First-principles data

Calculations on cubic indium nitride (space group F-43m) (+3% uniaxial strain along [110]) with GFN1-xTB (tight binding) yield a lowest zone-center optical phonon frequency (negative if imaginary) of 414.5 cm⁻¹.
Calculations on AuZr2 (space group I4/mmm) with r²SCAN yield a lowest zone-center optical phonon frequency (negative if imaginary) of 87.39 cm⁻¹.
Calculations on monoclinic aluminum tantalate (space group C2/c) with PBEsol yield a lowest zone-center optical phonon frequency (negative if imaginary) of 112.3 cm⁻¹.
With SevenNet-l3i5 (machine-learned potential), we obtain for GeSi7C8 (space group P3m1) a lowest zone-center optical phonon frequency (negative if imaginary) of 81.72 cm⁻¹.